{"formula": "MgZnGa", "sg": "C2/m", "xc": "DFT (r2SCAN)", "Drude plasma energy ħΩ_p [eV]": 6.90, "vF,rms [×10⁵ m/s]": 10.8, "ρλ [×10⁻¹⁶ Ω m²]": 11.8, "minimum plasma frequency [eV]": 6.53, "max. plasma freq. [eV]": 7.13, "ρ0λ along the best axis [×10⁻¹⁶ Ω m²]": 11.2}